DFT results

Crystal & Symmetry & experimental value & Method & Calculated band-gap energy [eV] \\
\hline
Ge5Si & P21 & - & DFT-r2SCAN & 0.87 \\
zinc sulfide & R-3m & ZnS (zincblende, F-43m): band gap 3.68 eV (300 K) & r2SCAN0 & 4.24 \\
PdTeSe4 & P2/m & - & v2-sregTM & 0.00 \\
ordered Cd0.25Hg0.75Te & Amm2 & - & DFT-HSE06 & 0.40 \\